DFT results

Formula & Space group & Method & Formation energy per atom [eV/atom] \\
\hline
CaCdSe2 & R-3m & DFT (PBEsol) & -1.23 \\